Calculated properties

crystal; space group; system; theory; remark; result
FeCo2Ni; P4/mmm; -; WC; -; "electronic DOS in a window of about ±0.2 eV centered on the Fermi energy 0.926 states/eV per atom; mean Fermi speed 3.068 10⁵ m/s; spin polarization P close to the Fermi level -63.08 %; maximum site-projected spin moment 2.682 μB"
TaMoCN; R3m; -; r²SCAN; -; "electronic DOS in a window of about ±0.2 eV centered on the Fermi energy 0.334 states/eV per atom; mean Fermi speed 5.993 10⁵ m/s"
TaW4Nb3; Cmmm; shear strain of +6.75% between the [001] and [010] directions; r²SCAN; -; "electronic DOS in a window of about ±0.2 eV centered on the Fermi energy 0.674 states/eV per atom; energy relative to the unstrained structure 25.25 meV atom⁻¹; shear stress τ 7.048 GPa"
TiS2; P-3m1; -; LDA; -; "electronic DOS in a window of about ±0.2 eV centered on the Fermi energy 0.215 states/eV per atom; mean Fermi speed 3.909 10⁵ m/s; energy relative to the Fd-3m phase -24.99 meV atom⁻¹; Voigt–Reuss–Hill shear modulus 38.17 GPa; E_Hill 92.15 GPa; Poisson's ratio νH in the Hill approximation 0.207"
Sr2PtO2S2; I4/mmm; -; GGA-PBEsol; -; electronic DOS in a window of about ±0.2 eV centered on the Fermi energy 0.590 states/eV per atom
LaPt5; P6/mmm; biaxial ε∥ = +3%, (0001) plane; GGA-PBEsol; -; "electronic DOS in a window of about ±0.2 eV centered on the Fermi energy 0.686 states/eV per atom; energy relative to the unstrained structure 32.49 meV atom⁻¹; average of the two in-plane principal stresses (tension taken as positive) 8.762 GPa"
MoVS4; P-6m2; -; r²SCAN; -; "electronic DOS in a window of about ±0.2 eV centered on the Fermi energy 0.122 states/eV per atom; spin polarization P close to the Fermi level -57.42 %; maximum site-projected spin moment 0.998 μB"
YAgGe; P-62m; under uniaxial strain of -2% in the [11-20] direction; r²SCAN; doubtful: the k-mesh, or the interpolation on it, may be too coarse; electronic DOS in a window of about ±0.2 eV centered on the Fermi energy 0.102 states/eV per atom